{"compound": "gaseous TaF3Cl", "system": "name: chlorotrifluorotantalum", "method": "binary-encounter-Bethe (BEB) theory on G0W0 levels//ωB97X-D3(BJ)", "remark": "not checked against measurements", "peak total electron-impact ionisation cross-section [Å²]": 10.8, "electron energy at the ionization cross section maximum [eV]": 93}
{"compound": "normal spinel magnesium aluminum oxide", "system": "Ni on the Al site (Ni_Al)", "method": "r2SCAN with HSE06 band edges", "remark": "such peaks were too low in GaN; this method missed its lab check on levels", "vertical emission energy for radiative electron capture by the 0 state [eV]": 2.75}